Calculated properties

r2SCAN run on amorphous Ga-Zn-O with Ga:Zn = 5:1, O atom (bonded to 3 Ga; 2.72 Å from the defect) at interstitial H (charge +1; as a hydroxyl; nearest metals Ga at 2.4 Å, Ga at 2.5 Å, Ga at 2.9 Å, Ga at 3.1 Å and Zn at 3.3 Å) (remark: not checked against measurements; a learned potential made the glass; without the cell's charged background, about 0.2 eV higher per unit of positive charge; with the core hole its sign may differ) finished: initial-state O 1s binding-energy shift (relative to its element's mean in the defect-free film) = 0.63 eV, initial-state O 1s binding-energy shift (relative to the same atom without the defect) = 0.04 eV
r2SCAN run on amorphous oxide with a metal composition of In:Ga:Zn = 2:3:1, O atom (bonded to 2 In, 1 Ga and 1 Zn; 3.71 Å from the defect) at interstitial H (charge +1; as a hydroxyl; nearest metals Ga at 2.5 Å, Ga at 2.6 Å, Ga at 2.6 Å, Zn at 2.7 Å and In at 2.8 Å) (remark: not checked against measurements; a learned potential made the glass; without the cell's charged background, about 0.2 eV higher per unit of positive charge; with the core hole its sign may differ) finished: initial-state O 1s binding-energy shift (relative to its element's mean in the defect-free film) = -0.06 eV, initial-state O 1s binding-energy shift (relative to the same atom without the defect) = -0.29 eV
r2SCAN run on amorphous oxide with a metal composition of In:Ga:Zn = 1:3:2, O atom (bonded to 2 Ga and 1 Zn; 2.82 Å from the defect) at interstitial H (charge +1; as a hydroxyl; nearest metals Ga at 2.3 Å, Zn at 2.4 Å, Zn at 2.4 Å, Ga at 2.7 Å and Zn at 2.7 Å) (remark: not checked against measurements; a learned potential made the glass; without the cell's charged background, about 0.2 eV higher per unit of positive charge; with the core hole its sign may differ) finished: initial-state O 1s binding-energy shift (relative to its element's mean in the defect-free film) = 0.10 eV, initial-state O 1s binding-energy shift (relative to the same atom without the defect) = 0.20 eV
r2SCAN run on amorphous Ga-Zn oxide (Ga:Zn = 2:1), O atom (bonded to 2 Ga and 1 Zn; 2.69 Å from the defect) at interstitial H (charge -1; as H on metal; nearest metals Ga at 1.6 Å, Zn at 1.8 Å, Ga at 3.0 Å, Ga at 3.1 Å and Ga at 3.2 Å) (remark: not checked against measurements; a learned potential made the glass; usually not the lowest form at this charge; includes a lasting rearrangement of the glass; without the cell's charged background, about 0.2 eV higher per unit of positive charge; with the core hole its sign may differ) finished: initial-state O 1s binding-energy shift (relative to its element's mean in the defect-free film) = 0.02 eV, initial-state O 1s binding-energy shift (relative to the same atom without the defect) = 0.22 eV
r2SCAN run on amorphous oxide with a metal composition of In:Ga:Zn = 1:2:1, O atom (bonded to 1 In, 2 Ga and 1 Zn; 2.75 Å from the defect) at an O vacancy (charge 0; the missing O was bonded to 1 In and 2 Ga; nearest metals Ga at 1.4 Å, Ga at 1.5 Å, In at 3.3 Å, In at 3.4 Å and Ga at 3.5 Å) (remark: not checked against measurements; a learned potential made the glass; includes a lasting rearrangement of the glass; with the core hole its sign may differ) finished: initial-state O 1s binding-energy shift (relative to its element's mean in the defect-free film) = 0.29 eV, initial-state O 1s binding-energy shift (relative to the same atom without the defect) = 0.15 eV
r2SCAN run on amorphous In-Ga-O with In:Ga = 1:5, O atom (bonded to 1 In and 2 Ga; 3.64 Å from the defect) (the lower in shift of 2 such) at interstitial H (charge -1; as a hydroxyl; nearest metals Ga at 2.2 Å, In at 2.6 Å, Ga at 2.8 Å, Ga at 2.8 Å and Ga at 3.1 Å) (remark: not checked against measurements; a learned potential made the glass; metals trap two of the electrons, and in HSE06 such forms are almost never as stable as charge +1; includes a lasting rearrangement of the glass; without the cell's charged background, about 0.2 eV higher per unit of positive charge; with the core hole its sign may differ) finished: initial-state O 1s binding-energy shift (relative to its element's mean in the defect-free film) = -0.27 eV, initial-state O 1s binding-energy shift (relative to the same atom without the defect) = 0.16 eV
r2SCAN run on amorphous In-Zn-O with In:Zn = 1:3, O atom (bonded to 2 In and 2 Zn; to 1 In and 2 Zn without the defect; 3.88 Å from the defect) at an O vacancy holding one H (charge +1; as H on metal; the missing O was bonded to 1 In and 3 Zn; nearest metals In at 1.8 Å, Zn at 2.1 Å, Zn at 2.2 Å, Zn at 2.2 Å and In at 3.3 Å) (remark: not checked against measurements; a learned potential made the glass; without the cell's charged background, about 0.2 eV higher per unit of positive charge; with the core hole its sign may differ) finished: initial-state O 1s binding-energy shift (relative to its element's mean in the defect-free film) = -0.35 eV, initial-state O 1s binding-energy shift (relative to the same atom without the defect) = -0.02 eV
r2SCAN run on amorphous Ga2O3, O atom (bonded to 3 Ga; 3.91 Å from the defect) at interstitial H (charge -1; as a hydroxyl; nearest metals Ga at 2.5 Å, Ga at 2.5 Å, Ga at 2.8 Å, Ga at 2.9 Å and Ga at 3.1 Å) (remark: not checked against measurements; a learned potential made the glass; metals trap two of the electrons; without the cell's charged background, about 0.2 eV higher per unit of positive charge; with the core hole its sign may differ) finished: initial-state O 1s binding-energy shift (relative to its element's mean in the defect-free film) = -0.20 eV, initial-state O 1s binding-energy shift (relative to the same atom without the defect) = -0.37 eV
r2SCAN run on amorphous In-Ga-O with In:Ga = 1:2, O atom (bonded to 1 In and 3 Ga; 2.38 Å from the defect) at an O vacancy holding two H (charge 0; as two H on metals; the missing O was bonded to 1 In and 2 Ga; nearest metals Ga at 2.0 Å, Ga at 2.2 Å, In at 2.3 Å, Ga at 2.8 Å and Ga at 3.5 Å) (remark: not checked against measurements; a learned potential made the glass; with the core hole its sign may differ) finished: initial-state O 1s binding-energy shift (relative to its element's mean in the defect-free film) = 0.09 eV, initial-state O 1s binding-energy shift (relative to the same atom without the defect) = 0.03 eV
r2SCAN run on amorphous oxide with a metal composition of In:Ga:Zn = 3:2:1, O atom (bonded to 2 In and 1 Ga; 2.78 Å from the defect) at an O vacancy holding one H (charge +1; as H on metal; the missing O was bonded to 1 In and 2 Ga; nearest metals Ga at 1.7 Å, Ga at 2.1 Å, In at 2.5 Å, Ga at 3.0 Å and Zn at 3.6 Å) (remark: not checked against measurements; a learned potential made the glass; without the cell's charged background, about 0.2 eV higher per unit of positive charge; with the core hole its sign may differ) finished: initial-state O 1s binding-energy shift (relative to its element's mean in the defect-free film) = -0.35 eV, initial-state O 1s binding-energy shift (relative to the same atom without the defect) = -0.19 eV
r2SCAN run on amorphous In-Zn-O with In:Zn = 1:5, O atom (bonded to 1 In and 3 Zn; 2.85 Å from the defect) at an O vacancy holding two H (charge 0; as two H on metals; the missing O was bonded to 4 Zn; nearest metals Zn at 1.9 Å, Zn at 1.9 Å, Zn at 2.3 Å, Zn at 2.4 Å and Zn at 3.1 Å) (remark: not checked against measurements; a learned potential made the glass; with the core hole its sign may differ) finished: initial-state O 1s binding-energy shift (relative to its element's mean in the defect-free film) = -0.33 eV, initial-state O 1s binding-energy shift (relative to the same atom without the defect) = -0.12 eV
r2SCAN run on amorphous In-Zn-O with In:Zn = 1:2, O atom (bonded to 2 In and 2 Zn; to 2 In and 1 Zn without the defect; 3.53 Å from the defect) at interstitial H (charge +1; as a hydroxyl; nearest metals Zn at 2.3 Å, Zn at 2.5 Å, In at 2.7 Å, In at 2.7 Å and In at 2.7 Å) (remark: not checked against measurements; a learned potential made the glass; without the cell's charged background, about 0.2 eV higher per unit of positive charge; with the core hole its sign may differ) finished: initial-state O 1s binding-energy shift (relative to its element's mean in the defect-free film) = -0.23 eV, initial-state O 1s binding-energy shift (relative to the same atom without the defect) = 0.25 eV